reaction AlH(CH3)2* → AlH(CH3)* + CH3* on Al/Ni-terminated NiAl(110) precovered with 3.0 (EtCp) per nm², 1.64 nm² surface supercell
functional: harmonic transition-state theory on r2SCAN+rVV10//rev-vdW-DF2
remark: the same calculation in rev-vdW-DF2 missed its lab check on clean surfaces' barriers; the saddle has no imaginary mode on a rigid slab; any barrier to entering the layer is left out
log10(sr) at 300 °C, with sr the reactive sticking coefficient without blocking by the layer: 0.0

C-type Y₂O₃, Hf-on-Y substitution paired with the H interstitial (Hf_Y–Hᵢ), charge -1, spin 1/2, on the Y site with 6 O at a mean 2.28 Å, about C1 symmetry, nucleus: O with 4 Y at 2.21 to 2.30 Å, 2.25 Å from the atom with the most spin
functional: r2SCAN on HSE06 geometries
remark: the sign means little, as η is near 1
¹⁷O nuclear quadrupole coupling e²Qq/h: -0.95 MHz

Ge(110)–H (one H per surface Ge) after uptake of 17.7 O per nm², surface unit cell of 1.36 nm²
functional: r2SCAN+rVV10
remark: a rebuilt layer, which a real surface needn't reach; this method missed its lab check on level shifts
valence band maximum of the slab's upper half relative to vacuum: -7.10 eV
lowest unoccupied state in the upper half of the slab, referenced to the vacuum level: -5.11 eV

4H-SiC, As-on-Si substitution paired with a Ge-on-Si substitution (AsSi–GeSi), 4H polytype, charge +1, on the Si site with 4 C at 1.88 to 1.89 Å and the Si site with 4 C at 1.89 to 1.90 Å, atom: Ge with 4 C at 1.95 to 1.98 Å, part of the defect
functional: r2SCAN meta-GGA
net Bader charge on Ge in the ground state: 1.50 e

Si(100)-(2×1), with one H on each dimer atom, etch step H2O2(g) → H2O (near the surface, with no covalent bond to it) + O (on the site's neighbour Si and a further Si), with the surface's Si-Si parted (the first reaction of H2O2 near the Si-Si back bond of (*Si)2(*SiH)SiH; biaxially strained by +2%), 1.23 nm² cell
functional: r2SCAN+rVV10
remark: this method missed its lab check on barriers; another bond may react more easily
reaction barrier measured from the adsorbed initial state: 0.67 eV
TS energy relative to isolated reactants: 0.36 eV
backward activation energy Ea,b: 5.50 eV
overall energy barrier (largest rise from any state to a later one): 0.67 eV

α-quartz SiO₂(101̄0) bearing 7.6 vicinal Si-OH per nm², Cl atom (bonded to Hf; 4.6 Å above the adsorbate-free surface's top heavy atom) of intact adsorbed HfCl4, areal coverage of 0.76 per square nanometer
functional: r2SCAN+rVV10
length of the Cl–Hf bond: 2.32 Å

IrSi (Pnma), vacancy-mediated K diffusion, Si-site species + V_Si pair, cell setting with b < a < c
functional: r2SCAN meta-GGA
remark: not checked against measurements; may not be converged with the cell's size; the host rearranges differently round the pair and the lone vacancy; in the lowest pair an atom of Ir has filled the Si vacancy and left its own site empty
Eb(solute–vacancy), with Eb > 0 for attraction: 2.37 eV

reaction Ru(hfac)2(CO)2* → Ru(CF3C(O)CC(CF3)O)(hfac)(CO)2* + H* on Ru(0001) precovered with 5.0 H per nm², 1.59 nm² cell, hfac: hexafluoroacetylacetonate
functional: optB88-vdW//rev-vdW-DF2
remark: the same calculation in rev-vdW-DF2 missed its lab check on clean surfaces' barriers; the search may have missed a lower arrangement of the layer; any barrier to entering the layer is left out
apparent activation energy relative to the gas-phase reactant: -2.29 eV